crystal & symmetry & case & method & average DOS within approximately ±0.4 eV of the Fermi level [states/eV per atom] \\
\hline
Sr$_2$Ag$_5$Zn$_5$ & Pmmm & Ba on the Sr site (next to 10 Ag and 8 Zn), 1/4 substitution & DFT-PBEsol & 0.438 \\